First-principles data

r2SCAN+rVV10 predicts that a bilayer of GaSe-type Ga2SSe (S-Ga-Ga-Se from the bottom) with its upper layer shifted 5/6 of the cell's long diagonal from AbbA AccA stacking (sites lettered from the bottom, anions in capitals, AbbA BaaB is at 1/3) (remark: not checked against measurements) has an energy vs. the AbbA BaaB stacking of 41.08 meV per unit cell, a d_int (distance between the layers' facing atomic planes) of 3.619 Å and a potential step ΔV (upper minus lower vacuum) of 442.0 mV.
HSE06-D3(BJ) on r2SCAN+rVV10 geometries predicts that a bilayer of GaSe-type Ga2SeTe (Se-Ga-Ga-Te from the bottom) in AbbA CbbC stacking (sites lettered from the bottom, anions in capitals) (remark: not checked against measurements; sensitive to the layer spacing, which this method didn't relax) has an energy vs. the AbbA BaaB stacking of -6.96 meV per unit cell.
optB86b-vdW gives an antiparallel bilayer of GaSe-type AlS on GaS midway between AbbA BaaB and AbbA CbbC stacking (sites lettered from the bottom, anions in capitals, strained to a common lattice) (remark: not checked against measurements) an energy vs. the AbbA BaaB stacking of 12.80 meV per unit cell, a d_int (distance between the layers' facing atomic planes) of 3.270 Å and a potential step ΔV (upper minus lower vacuum) of 25.2 mV.
optB86b-vdW predicts that a bilayer of GaSe-type In2SeTe (Se-In-In-Te from the bottom) on GaSe-type In2SeTe (Te-In-In-Se from the bottom) in AbbA CbbC stacking (sites lettered from the bottom, anions in capitals) (remark: not checked against measurements; sensitive to the choice of valence shells) has an energy vs. the AbbA BaaB stacking of -17.81 meV per unit cell and a d_int (distance between the layers' facing atomic planes) of 2.835 Å.
HSE06-D3(BJ) on r2SCAN+rVV10 geometries gives a bilayer of GaSe-type GaInSe2 (Se-Ga-In-Se from the bottom) on GaSe-type GaInSe2 (Se-In-Ga-Se from the bottom) in AbbA AccA stacking (sites lettered from the bottom, anions in capitals) (remark: not checked against measurements; sensitive to the layer spacing, which this method didn't relax) an energy vs. the AbbA BaaB stacking of 115.12 meV per unit cell.
HSE06-D3(BJ) on r2SCAN+rVV10 geometries gives a bilayer of GaSe-type In2SSe (S-In-In-Se from the bottom) on GaSe-type In2SSe (Se-In-In-S from the bottom) in AbbA AccA stacking (sites lettered from the bottom, anions in capitals) (remark: not checked against measurements; sensitive to the layer spacing, which this method didn't relax) an energy vs. the AbbA BaaB stacking of 133.82 meV per unit cell.